Formula  Space group  Method  Remark  Electronic DOS in a window of about ±0.2 eV centered on the Fermi energy [states/eV per atom]  Spin polarization P close to the Fermi level [%]  Maximum local spin moment [μB]
PuSi2  I41/amd  DFT (PBEsol)  not the ground state  2.457  78.03  4.812